Simulation summary

With HISS, we obtain for a defect pair of C replacing O and a missing O atom in α-Al2O3 (net magnetization 0 μB (q = 0), 1 μB (q = -1)) (remark: a lower electronic state was found; such values missed their lab check) a structural relaxation energy of the q = 0 state from the atomic positions of the q = -1 state of 1.47 eV, a Huang–Rhys S of the final charge state 0 after a vertical transition at the geometry of charge state -1 of 26, an accepting-mode phonon energy ħΩ for charge state 0, along the 0/-1 configuration coordinate of 48 meV, a structural relaxation energy of the q = -1 state from the atomic positions of the q = 0 state of 1.53 eV, a Huang–Rhys S of the final charge state -1 after a vertical transition at the geometry of charge state 0 of 28 and an accepting-mode phonon energy ħΩ for charge state -1, along the 0/-1 configuration coordinate of 47 meV.

Calculations on Mg on Zn's site next to a vacancy of Zn in InGaZnO4 in P2/m (with its cations ordered, net spin 1 μB at charge -1 and 0 μB at charge -2) with DFT-HSE06 (remark: one charge is never the lowest (negative U); such values missed their lab check) yield a structural relaxation energy of the q = -1 state from the atomic positions of the q = -2 state of 0.81 eV, a Huang–Rhys S of the final charge state -1 after a vertical transition at the geometry of charge state -2 of 29, an accepting-mode phonon energy ħΩ for charge state -1, along the -1/-2 configuration coordinate of 22 meV, a structural relaxation energy of the q = -2 state from the atomic positions of the q = -1 state of 1.42 eV, a Huang–Rhys S of the final charge state -2 after a vertical transition at the geometry of charge state -1 of 41 and an accepting-mode phonon energy ħΩ for charge state -2, along the -1/-2 configuration coordinate of 31 meV.